Computed values

Task: estimate the r²SCAN result for Pd$_3$Cu$_2$Zn$_4$ (space group C2/m).
Answer: average QTAIM atomic volume of Pd 16.7 Å3, average QTAIM atomic volume of Cu 12.2 Å3 and average QTAIM atomic volume of Zn 11.8 Å3

Task: estimate the r²SCAN result for SnCaSi4O10 (space group P4/ncc).
Answer: average QTAIM atomic volume of Ca 12.8 Å3, average QTAIM atomic volume of Sn 20.8 Å3, average QTAIM atomic volume of Si 2.7 Å3 and average QTAIM atomic volume of O 17.1 Å3